[r²SCAN on HSE06 geometries] aluminium nitride (AlN), Zr incorporated on the Al sublattice paired with S incorporated on the N sublattice, charge 0, spin 1, about C3v symmetry, nucleus: N with 3 Al at 1.83 to 1.87 Å and 1 Zr at 2.12 Å, 2.12 Å from the atom with the most spin, mean of 3 alike: ¹⁴N nuclear quadrupole coupling constant = -0.94 MHz, ∫(ρ↑ − ρ↓) dV over the atom's Voronoi cell = 0.067 electrons